Simulation summary

A neutral S vacancy in a sheet of AlSCl (36-atom cell) was studied in r2SCAN (remark: doubtful), where its electron affinity equals 5.1 eV. Within HSE06, Ba₃LaS₄ (space group P2/c, no. 13) is found to have a density of states within about 0.4 eV of the Fermi level of 0.260 states/eV per atom. Sr₂Sn₃O₈ (space group C2/m, no. 12) was studied in MACE-MPA-0 (machine-learned potential), where its shear modulus (Hill average) equals 41.27 GPa, its Young's modulus (Hill average) equals 108.9 GPa, its highest zone-centre vibration of the computed cell equals 567.4 cm⁻¹, its Poisson's ratio (Hill average) equals 0.319, its longitudinal speed of sound in a polycrystal equals 5.337 km/s and its transverse speed of sound in a polycrystal equals 2.750 km/s. wurtzite MgSe (space group P6₃mc, no. 186) was studied in vdW-DF, where its calculated widest gap near the Fermi level equals 3.024 eV and its calculated gap between filled and empty levels equals 3.024 eV. Measurements on MgSe (zincblende, F-43m) find a band gap of 4.0 eV.